Calculated properties

Ru/o-ZrO2/Ru stack in short circuit ((111)-oriented Pca2_1 film, (0001)-oriented metal), 8 cation planes thick, hcp Ru strained to fit the film, abrupt single-domain model, polarization counted from cubic fluorite, at the interface that the polarization points toward | r2SCAN+rVV10 (remark: not checked against measurements) | density of atomic contacts across the interface between film-side O and electrode-side Ru 6.6 per nm² | minimum distance between O in the film and Ru in the electrode 2.03 angstrom | mean contact distance d(O_film–Ru_electrode) 2.08 angstrom | density of atomic contacts across the interface between film-side Zr and electrode-side Ru 30.6 per nm² | minimum distance between Zr in the film and Ru in the electrode 2.96 angstrom | mean contact distance d(Zr_film–Ru_electrode) 3.36 angstrom
shorted capacitor of tetragonal (P4mm) PbZr0.5Ti0.5O3 (001) between Ru(0001) electrodes, 11 cation planes thick, ending in (Zr,Ti)O2, ordered alloy, hcp Ru strained to fit the film, abrupt single-domain model, at the interface that the polarization points toward | r2SCAN+rVV10 (remark: not checked against measurements) | density of atomic contacts across the interface between film-side O and electrode-side Ru 5.2 per nm² | minimum distance between O in the film and Ru in the electrode 2.21 angstrom | mean contact distance d(O_film–Ru_electrode) 2.26 angstrom | density of atomic contacts across the interface between film-side Ti and electrode-side Ru 12.6 per nm² | minimum distance between Ti in the film and Ru in the electrode 2.43 angstrom | mean contact distance d(Ti_film–Ru_electrode) 3.04 angstrom
tetragonal P42/nmc Hf0.5Zr0.5O2 (100) film sandwiched between Ru(0001) electrodes under short-circuit conditions, 8 cation planes thick, ordered alloy, clamped to the polar phase's lattice, pseudocubic indices, fourfold axis in the plane along the polar phase's long axis, hcp Ru strained to fit the film, abrupt single-domain model, at the narrower of its two interfaces | r2SCAN+rVV10 (remark: not checked against measurements; the electrode is strained by up to 5.9%; the film reconstructed here) | density of atomic contacts across the interface between film-side O and electrode-side Ru 10.1 per nm² | minimum distance between O in the film and Ru in the electrode 2.00 angstrom | mean contact distance d(O_film–Ru_electrode) 2.08 angstrom | density of atomic contacts across the interface between film-side Zr and electrode-side Ru 15.1 per nm² | minimum distance between Zr in the film and Ru in the electrode 2.74 angstrom | mean contact distance d(Zr_film–Ru_electrode) 3.34 angstrom